Calculated properties

Calculations on Ba$_3$O$_7$Ti$_2$ (I4/mmm, No. 139) with DFT-r2SCAN yield a density of 6.01 g cm⁻³, an energy relative to the most stable decomposition products of 7 meV/atom and a cohesive energy E$_c$ of 6.28 eV/atom. With DFT-r2SCAN, we obtain for the (210) surface of VMo4Si3 (I4/mcm) a surface formation energy of 2.62 J m-2. With DFT-r2SCAN, we obtain for Sc$_2$Si$_3$ (P$\bar{1}$, No. 2) a net spin moment of 0.00 Bohr magnetons per atom. With DFT-r2SCAN, we obtain for a (010)-oriented GaGe$_2$Y$_2$ surface (Immm, No. 71) an electron work function of 4.06 eV. Calculations on a (114)-oriented AgCu$_2$SbTe$_4$ surface (I$\bar{4}$2m, No. 121) with DFT-r2SCAN yield a surface formation energy of 0.33 J m-2. Calculations on a (100)-oriented Cd$_4$Mg$_{11}$Te$_{16}$Zn surface (I$\bar{4}$2m, No. 121) with DFT-r2SCAN yield a surface formation energy of 0.80 J m-2. Calculations on Ag$_5$Cd$_7$La (Imm2, No. 44) with r2SCAN+rVV10 (remark: 26% if the elements aren't told apart) yield a percentage of total facet area from the dominant form in the equilibrium morphology of 13 %. Calculations on a (001)-oriented NPtTi$_2$ surface (Cmcm, No. 63) with DFT-r2SCAN yield an electron work function of 4.05 eV. Calculations on SrZnB2O5 (P-1) with DFT-r2SCAN yield a net spin moment of 0.00 Bohr magnetons per atom. With DFT-r2SCAN, we obtain for a (20$\bar{2}$3)-oriented CuLaSn surface (P6$_3$/mmc, No. 194) a surface formation energy of 1.05 J m-2. With DFT-PBEsol, we obtain for CrLa$_{31}$ (Pm$\bar{3}$m, No. 221) a density of 6.89 g cm⁻³, an energy relative to the most stable decomposition products of 53 meV/atom and an electronic density of states at the Fermi level N(E$_F$) of 1.67 per eV per atom. Calculations on O$_3$TaZn (P$\bar{1}$, No. 2) with DFT-r2SCAN yield a shear modulus μ of 48 GPa and an elastic modulus of 132 GPa. Calculations on the (211) surface of Ce3TlO (Pm-3m) with r2SCAN+rVV10 yield a surface formation energy of 1.22 J m-2. Calculations on K$_2$Mo$_3$O$_{10}$ (C2/c, No. 15) with G0W0 with the Bethe-Salpeter equation (from r2SCAN) yield a calculated optical gap E$_{opt}$ from G_0W_0 plus the Bethe-Salpeter equation of 3.65 eV, a G0W0-BSE energy of the first direct exciton of 3.66 eV and a calculated binding energy of the exciton associated with the optical gap of 2.11 eV. Calculations on ScSi$_3$ (Cmcm, No. 63) with DFT-r2SCAN yield a density of 3.22 g cm⁻³, an energy relative to the most stable decomposition products of 113 meV/atom, a cohesive energy E$_c$ of 4.83 eV/atom and an electronic density of states at the Fermi level N(E$_F$) of 0.30 per eV per atom. Calculations on a neutral N vacancy in HfZr2N4 (I-42d) with DFT-r2SCAN yield a vacancy-induced change in total magnetic moment of 0.00 Bohr magnetons.